Simulation summary

formula	symmetry	case	method	remark	result
NiSi	Pnma	Mo replacing Si (Mo_Si)	r2SCAN + defect scattering theory	not checked against measurements	average residual resistivity per at.% over crystal directions, dilute limit 49.2 μΩ cm per at.%; residual resistivity increase per at.% of defects along [100], dilute limit 42.9 μΩ cm per at.%; dilute-limit defect resistivity per at.% for current along b 53.1 μΩ cm per at.%; specific residual resistivity along the c axis (dilute limit) 51.8 μΩ cm per at.%
CoSi	P213	C interstitial (C_i)	RPBE + defect scattering theory	not checked against measurements; only the initial slope, as a whole at.% may add far less; may not be converged with the cell's size	specific residual resistivity (dilute limit) 343 μΩ cm per at.%